Computed values

Task: estimate the WC result for ZrRuPdGa (#216).
Answer: D(E) averaged from about 0.2 eV below to about 0.2 eV above E_F 0.680 states/eV per atom and mean Fermi velocity ⟨v_F⟩ 3.835 10⁵ m/s

Task: estimate the HSE06 result for In5N2AsSb2 (#160).
Answer: D(E) averaged from about 0.2 eV below to about 0.2 eV above E_F 0.137 states/eV per atom

Q: What does HSE06 give for BaTiAs2 (#194) (+3.6% biaxial strain in the (0001) plane) (remark: doubtful)?
A: The D(E) averaged from about 0.2 eV below to about 0.2 eV above E_F is 0.166 states/eV per atom.

Task: estimate the AM05 result for SrPdSn3 (#107).
Answer: D(E) averaged from about 0.2 eV below to about 0.2 eV above E_F 0.340 states/eV per atom

Q: What does mBEEF give for Ti3O (#167)?
A: The D(E) averaged from about 0.2 eV below to about 0.2 eV above E_F is 0.522 states/eV per atom.

Q: What does HSE06 give for RuAl7 (#47)?
A: The D(E) averaged from about 0.2 eV below to about 0.2 eV above E_F is 0.340 states/eV per atom.

Q: What does LDA give for TaS2 (tantalum disulfide) (#166) (-2.4% uniaxial strain along [1-100], other dimensions held)?
A: The D(E) averaged from about 0.2 eV below to about 0.2 eV above E_F is 0.449 states/eV per atom, the mean Fermi velocity ⟨v_F⟩ is 5.728 10⁵ m/s, the strain energy per atom is 6.573 meV/atom and the σ (uniaxial, tension positive) is -4.644 GPa.

Task: estimate the r2SCAN-L result for Ti4AlSn (#12).
Answer: D(E) averaged from about 0.2 eV below to about 0.2 eV above E_F 0.683 states/eV per atom

Task: estimate the PBEsol result for BaNi3 (R-3m) (-1% uniaxial strain along [0001]).
Answer: D(E) averaged from about 0.2 eV below to about 0.2 eV above E_F 0.913 states/eV per atom, mean Fermi velocity ⟨v_F⟩ 2.752 10⁵ m/s, strain energy per atom 0.738 meV/atom and σ (uniaxial, tension positive) -1.281 GPa

Task: estimate the GAM result for Y3NiAl3Ge2 (#189).
Answer: D(E) averaged from about 0.2 eV below to about 0.2 eV above E_F 0.417 states/eV per atom

Q: What does LDA give for Ti4B2PSe (#187)?
A: The D(E) averaged from about 0.2 eV below to about 0.2 eV above E_F is 0.570 states/eV per atom.

Q: What does LDA+SOC give for ZrAgGa (#187) (on the lattice of ZrAgAl)?
A: The D(E) averaged from about 0.2 eV below to about 0.2 eV above E_F is 0.705 states/eV per atom and the mean Fermi velocity ⟨v_F⟩ is 3.669 10⁵ m/s.

Q: What does HSE06 give for WPt3 (#194) (remark: doubtful)?
A: The D(E) averaged from about 0.2 eV below to about 0.2 eV above E_F is 0.427 states/eV per atom.

Task: estimate the MN15-L result for NbPtAl2 (#123) (+1.5% uniaxial strain along [001]).
Answer: D(E) averaged from about 0.2 eV below to about 0.2 eV above E_F 0.388 states/eV per atom and mean Fermi velocity ⟨v_F⟩ 4.974 10⁵ m/s

Task: estimate the rev-vdW-DF2 result for GeTe (Cmc21).
Answer: D(E) averaged from about 0.2 eV below to about 0.2 eV above E_F 0.270 states/eV per atom and mean Fermi velocity ⟨v_F⟩ 4.599 10⁵ m/s

Q: What does r²SCAN give for FeCuS (#129)?
A: The D(E) averaged from about 0.2 eV below to about 0.2 eV above E_F is 0.409 states/eV per atom, the G_H is 30.38 GPa, the Hill-averaged Young's modulus is 79.16 GPa, the elastic stiffness coefficient c11 is 222.4 GPa, the elastic stiffness coefficient c12 is 35.19 GPa and the elastic stiffness coefficient c13 is 31.16 GPa.